First-principles data

A sheet of W3S5Se was studied in TPSS (remark: doubtful), where its IP equals 5.47 eV. A nanosheet of W2MoTe2SSe3 (ε_biax = -1.5% in plane) was studied in PBE (remark: doubtful), where its IP equals 4.87 eV.